Crystal	Symmetry	Case	Theory	Remark	Result
elpasolite Cs2AgBiBr6	-	biaxially strained by +2% in the (111) plane	GGA-PBEsol	-	relative permittivity ε_r (electronic contribution, averaged over directions) 5.391; directionally averaged long-wavelength refractive index 2.322; refractive index difference n_e − n_o -0.008
HgZn5S4Te2	R3	-	GGA-PBEsol	doubtful	relative permittivity ε_r (electronic contribution, averaged over directions) 8.025; directionally averaged long-wavelength refractive index 2.833